Crystal & Symmetry & System & Functional & Remark & Result \\
\hline
cyclo-C(O)CH2CHCHCHCHCHCH adsorption structure on Cu(111) & - & - & rev-vdW-DF2 & - & shortest O-Cu distance (adsorbate O, surface Cu) 2.09 angstrom; shortest C-Cu distance (adsorbate C, surface Cu) 2.13 angstrom; oxygen–carbon bond length in the adsorbate 1.31 angstrom; max. C-C bond length (adsorbate) 1.52 angstrom \\
La on Zr's site in a stack of orthorhombic Hf0.5Zr0.5O2 between W(001) electrodes with 6.0 more O per nm² & - & 2.7 Å from the electrode's outer plane at interface 1, at a site bonded to 7 O, 7.5×10¹³ per cm² & LAK & one site in one model; includes a wider rearrangement of the stack; far spins add noise; not checked against measurements & defect formation energy at the Fermi energy of the electrode relative to double-hcp lanthanum and hcp zirconium -0.69 eV \\
gaseous Si(CF3)Cl2⁺ & - & singlet, cation of: dichloro(trifluoromethyl)silicon & ωB97X-D3(BJ) & - & Si–C distance 1.949 angstrom; distance from the silicon centre to a ligand chlorine atom 1.941 angstrom; C–Si–Cl angle 119 °; angle subtended at Si by two Cl atoms 122 ° \\
splitting of surface-bound SiCl2I into surface-bound SiCl2 and one iodine adatom on the molybdenum/silicon-terminated (110) face of tetragonal MoSi2 & - & - & harmonic transition-state theory on optB88-vdW//rev-vdW-DF2 & the same calculation in rev-vdW-DF2 missed its lab check on barriers & log10(k1/s⁻¹), forward step, T = 200 °C 12.5; log10(k1/s⁻¹), forward step, T = 300 °C 12.5; log10(k1/s⁻¹), forward step, T = 400 °C 12.5; log10 of the backward rate constant in site⁻¹ s⁻¹ at 300 °C and unit coverages 12.8 \\
dissociation of adsorbed PCH3 into CH3* and P* on Al-terminated θ-CuAl2(001) & - & - & harmonic transition-state theory on optB88-vdW//rev-vdW-DF2 & the same calculation in rev-vdW-DF2 missed its lab check on barriers & log10(k1/s⁻¹), forward step, T = 200 °C 1.3; log10(k1/s⁻¹), forward step, T = 300 °C 3.4; log10(k1/s⁻¹), forward step, T = 400 °C 4.8; log10 of the backward rate constant in site⁻¹ s⁻¹ at 300 °C and unit coverages -2.1 \\
wurtzite GaN with Mg on 33.3% of the cation sites and Ta on 16.7% of the cation sites & - & stress-free, one quasi-random Ga24Mg16Ta8N48 cell & PBEsol & not checked against measurements & low-frequency dielectric constant for E ⊥ c, clamped cell 11.13; ε33^S (static) 13.44 \\
the gas-phase dissociative electron attachment e⁻ + CBr3I → CBr3⁻ + I & - & - & r²SCAN-D4//ωB97X-D3(BJ) & not checked against measurements & minimum energy thermochemically required for the reaction at 0 K -0.83 eV \\
Cd-doped ZnO (P63mc, 2.78% of Zn sites substituted, 1.2×10²¹ cm⁻³) & - & neutral dopants on a regular lattice, r2SCAN cell of the dopant-free crystal, SOC off & LAK on r²SCAN geometries & not checked against measurements & shift of the valence band maximum on doping, referenced to the host atomic cores 0.020 eV; unfolded spectral weight of the valence band maximum 97 %; Cd share of the VB edge 0.8 %; CBM shift upon doping, with host-core alignment -0.029 eV; band-unfolding weight of the CBM state 100 %; Cd share of the CB edge 3.5 % \\
reaction CH2CH* + O* → CH2C* + OH* on the Ru(10-11) surface & - & - & r²SCAN+rVV10//rev-vdW-DF2 & the same calculation in rev-vdW-DF2 missed its lab check & ETS − EIS, with the reactants adsorbed separately as the initial state 1.21 eV \\
YBi2Cu2O4Se2 & I4/mmm & r2SCAN structure & PBEsol + Boltzmann transport with a constant relaxation time & the same calculation in r2SCAN missed its lab check on Hall coefficients for a constant mean free path; so anisotropic that a polycrystal's value can lie far from the mean & ordinary RH (B ∥ a, B → 0, 295 K) -6.52 ×10⁻¹⁰ m³/C; ordinary Hall coefficient R0 in the low-field limit (T = 295 K, H ∥ c, negative for electrons) 7.14 ×10⁻¹⁰ m³/C; ordinary Hall effect (OHE) coefficient averaged over orientations at 295 K (weak field, negative for electrons) -1.96 ×10⁻¹⁰ m³/C \\
CH3-terminated amorphous SiO2 (4.1 Si-CH3 nm⁻²) & - & surface Si atom (bonded to 4 O; 2.2 Å below the adsorbate-free surface's top heavy atom) beside reacted RuO4 (turned into CH3O4Ru (with CH3 from the slab, on Si)), at a coverage of 0.69/nm² & r²SCAN on r²SCAN+rVV10 geometries & one small patch, and a learned potential made the glass; other products may be lower & atoms-in-molecules (AIM) charge on Si in the ground state 3.23 e; Bader atomic charge q(Si) in the core-hole final state, hole charge counted 3.49 e \\
silicon (100) surface in the 2×1 reconstruction with one hydrogen atom bonded to each dimer atom & - & F atom (bonded to Ta; F-Ta 1.87 Å; one of 4 alike) of intact adsorbed TaF5, at a coverage of 0.85/nm² & r²SCAN ΔSCF on r²SCAN+rVV10 geometries & not checked against measurements; less sure, as electrons probably drifted into a level that the hole pulls down & F 1s binding energy shift vs. Ta-bonded F in gaseous TaF5 (F–Ta bond length 1.88 Å) -1.96 eV; final-state (screening) part of the F 1s shift (relative to F bonded to Ta in gaseous TaF5, 1.88 Å from its heavy neighbour) -1.64 eV \\
the gas-phase dissociative ionization e⁻ + SiH3(dmp) → SiH2(dmp) + H⁺ + 2 e⁻ & - & dmp: 3-dimethylaminopropyl & PBE0-D3(BJ)//ωB97X-D3(BJ) & not checked against measurements & minimum energy thermochemically required for the reaction at 0 K 17.25 eV \\
the Σ3 (110)/(114)[1-10] asymmetric tilt grain boundary in CsCl-type NiAl & - & - & RPBE & not checked against measurements & σGB (grain boundary energy) 0.682 J/m² \\
amorphous Si3N4 with 4.3 NH2 and 4.3 NH per nm² & - & reaction N-H* + Hf(NMe2)4 → N-Hf(NMe2)3* + HNMe2 (Hf(NMe2)4 = tetrakis(dimethylamido)hafnium) at a full inhibitor layer of trichloro(propyl)silane (bound by Si(nPr)Cl3 + H* → SiC3H7Cl2* + HCl; 2.6 per nm²), less one molecule per cell,, 1.16 nm² cell & optB88-vdW//r²SCAN+rVV10 & not checked against measurements; its edge-sharing tetrahedra may be unusually reactive; one patch of a glass that a learned potential made; the slab has a lower form & TS energy relative to separated reactants 0.32 eV; energy barrier with respect to the adsorbed state 1.18 eV; inhibitor-induced shift in transition-state energy (inhibited minus uninhibited surface, each at its best site) 1.26 eV; reaction energy from the separated reactants to the adsorbed products 0.05 eV; ΔE_rxn (separated reactants → separated products) 0.04 eV \\
w-ZnS:Cd with Cd at 25% of cation sites & - & zero external stress, random alloy modelled by one Zn36Cd12S48 SQS & HSE06 & not checked against measurements & electromechanical coupling coefficient k_t² 0.5 % \\
Co(0001), with a full layer of H in fcc hollows & - & H2 adsorbed, 0.84 nm² cell, gas at 10 Pa & transition-state theory on r²SCAN+rVV10 & not checked against measurements & log10(equilibrium coverage) of the molecularly adsorbed species at 250 °C, as a fraction of sites and with reactions neglected -6.5 \\
the reaction ZrBr3* → ZrBr2* + Br* on Si-terminated ZrSi2(021) (axes c < a < b) & - & - & RPBE//rev-vdW-DF2 & this method puts whole depositions too far uphill & energy change of the surface reaction, each species adsorbed on its own -0.26 eV \\
bare m-ZrO2(-111) surface & - & surface Zr atom (bonded to 6 O, and to N of the adsorbate; 1.3 Å below the adsorbate-free surface's top heavy atom; one of 2 alike) beside reacted SiMe3(NHSiMe3) (split into C3H9Si (on O) and C3H10NSi (on Zr)), at a coverage of 0.75/nm² & r²SCAN ΔSCF on r²SCAN+rVV10 geometries & its lab check passed, but had no case like this; its calibration, in a metal, may not carry over; other products may be lower; less sure for a transition metal in a compound & EB(Zr 3d5/2) (adsorbate-free surface E_vac = 0, calibrated to one experimental line) 186.68 eV \\
bare anatase TiO2(101) slab & - & ordered monolayer of the thiol C18H38S (R-SH → RS* + H*, R = octadecyl, H* on a surface anion), coverage 3.45 molecules nm⁻², 2 per surface cell & rev-vdW-DF2 & this kind of calculation missed its lab check; protons moved, so the layer isn't quite the equation's product & ML thickness (top atom of uncoated substrate to top atom of film, leaving out H) 15.6 angstrom \\
an interstitial N2 molecule in amorphous In-Zn oxide (In:Zn = 5:1) & - & charge 0, as an N2 molecule, with N bonded to no metal, and N bonded to no metal & r2SCAN & a learned potential made the glass & r(N–N) 1.095 angstrom; wavenumber of the highest harmonic normal mode of the defect in a frozen host 2382 cm⁻¹; mean q_Bader of that N -0.04 e \\
a-InGaZnO4 at a low density of 4.75 g/cm³ & - & O atom (bonded to 1 Ga and 2 Zn; 3.71 Å from the defect) at an O vacancy (charge 0; the missing O was bonded to 1 In, 1 Ga and 1 Zn; nearest metals In at 1.5 Å, Zn at 1.7 Å, Ga at 2.7 Å, Zn at 2.9 Å and Zn at 3.5 Å) & HSE06 on r²SCAN geometries & such values missed their lab check; a learned potential made the glass; includes a lasting rearrangement of the glass & ¹⁷O C_Q 5.01 MHz \\
CaCd2Pd & Pnma, #62 & crystal structure from r2SCAN, cell edges c, a, b in order of increasing length & HSE06 + Boltzmann transport with a constant relaxation time & the same calculation in r2SCAN missed its lab check on Hall coefficients for a constant mean free path; the mean Hall coefficient's sign depends on the scattering that is assumed & ordinary RH (B ∥ a, B → 0, 295 K) -3.18 ×10⁻¹⁰ m³/C; ordinary RH (B ∥ b, B → 0, 295 K) -0.991 ×10⁻¹⁰ m³/C; ordinary Hall coefficient R0 in the low-field limit (T = 295 K, H ∥ c, negative for electrons) 1.93 ×10⁻¹⁰ m³/C; ordinary Hall effect (OHE) coefficient averaged over orientations at 295 K (weak field, negative for electrons) -0.747 ×10⁻¹⁰ m³/C \\
Sb adsorbed on free-standing single-layer h-BN & - & - & HSE06 & such values missed their lab check & ε(+/0) − Ev 0.51 eV; vacuum-aligned ε(+1/0) -6.06 eV; ε(0/-) − Ev 5.08 eV; vacuum-aligned ε(0/-1) -1.48 eV \\
hydroxylated α-Al2O3(0001), with 15.3 bridging OH per nm² & - & Zr atom (in C9H17N2Zr; bonded to 2 N and 5 C, and to 3 O of the surface) of the adsorbed product of the step O-H* + ZrCp(NMe2)3 → O-Zr(C5H5)(NMe2)2* + HNMe2, coverage 0.73 per nm² & r²SCAN+rVV10 & the product may have lower forms & height z (z = 0 at the top heavy atom of the adsorbate-free surface) 1.8 angstrom \\
bare (100)-oriented MgO substrate & - & etch step CH2F2(g) → CH2F (on 1 Mg and 1 O) + F (on 1 Mg) (CH2F2 breaking its C-F bond), computational cell spanning 1.41 nm² in the surface plane & transition-state theory on r²SCAN+rVV10 & not checked against measurements & log10(r/s⁻¹) for barrier crossing per vacant site from the gas at 1 Torr and 25 °C -29.8; log10(r/s⁻¹) for barrier crossing per vacant site from the gas at 1 Torr and 250 °C -16.2; log10(r/s⁻¹) for barrier crossing per vacant site from the gas at 1 Torr and 600 °C -8.8; log10 of the forward rate constant (s⁻¹) at 25 °C, starting from the adsorbed reactant -25.8; log10 of the forward rate constant (s⁻¹) at 250 °C, starting from the adsorbed reactant -9.4; log10 of the forward rate constant (s⁻¹) at 600 °C, starting from the adsorbed reactant -0.7 \\
fluorite AuAl2(110) with 16.3 O atoms per nm², deposited at random and annealed & - & mean of 2 samples, 153 Å² surface cell & r²SCAN + Boltzmann transport & this method missed its lab check on pure metals; the bare face reconstructs in this cell & diffusivity of surface scattering, 1 - p (0 if perfectly specular) 0.906; one surface's contribution to (ρ − ρ0)d in a thick film, averaged over all current directions 16.08 μΩ cm nm; surface-scattering contribution to the resistivity–thickness product per surface, thick-film limit, current along [1-10] 16.35 μΩ cm nm; surface-scattering contribution to the resistivity–thickness product per surface, thick-film limit, current along [001] 15.82 μΩ cm nm \\
AlSc & Pm-3m, #221 & H_i, ground-state configuration, H adjacent to 2 Al and 4 Sc, H2 gas as the H reservoir & r2SCAN & not checked against measurements & E_sol (no ZPE) 0.23 eV; heat of solution with zero-point correction 0.24 eV \\
substitutional silicon at the Hf site in the 180° polarization domain wall lying on (100) in Pca2_1 HfO2 & - & defect at (0.5, 0, 0.5) of the nonpolar prototype cell, charge state 0, one per 51 Å² of a wall that preserves the tetragonal pattern and polar-layer registry & HSE06 on r²SCAN+rVV10 geometries & not checked against measurements & abs(ΔE) between the two domains 0.001 eV \\
the reaction W(CO)* → W* + CO* on Si-terminated tetragonal WSi2(112) & - & - & rev-vdW-DF2 & - & dTS(W-C), breaking bond 2.76 angstrom; TS imaginary mode frequency with a frozen slab (absolute value) 44 cm⁻¹; total net Bader charge of the adsorbed species in the TS geometry -0.55 e; E_ZPE(TS) − E_ZPE(IS) -0.01 eV \\
Y on the Hf sublattice paired with a missing O atom at the 180° ferroelectric domain wall on (010) in polar orthorhombic (Pca2₁) HfO2 & - & tetragonal order retained and polar layers in registry across the DW, defect charge +1, sites (0, 0, 0) and (-0.25, -0.25, 0.25) of the nonpolar reference cell, O site coordination 3, 1 pair/53 Å² of DW, DW propagation by intra-tetrahedral O displacement & r²SCAN on r²SCAN+rVV10 geometries & not checked against measurements; the wall slides freely from some places; only estimated from the clean wall's barrier; uncorrected for its images' field, which can attract the wall & overall energy barrier for the domain wall to pass the defect, easier direction 1.401 eV; overall energy barrier for the domain wall to pass the defect, harder direction 1.507 eV \\
Ti-doped SnO2 (P42/mnm, 3.12% of Sn sites substituted, 8.6×10²⁰ cm⁻³) & - & neutral dopants on a regular lattice, r2SCAN cell of the dopant-free crystal, SOC off & TASK on r²SCAN geometries & not checked against measurements & electron–dopant coupling strength (RMS matrix element × cell volume, Δk = 0.66 Å⁻¹, 1.28 eV from the CB edge) 100 eV Å³ \\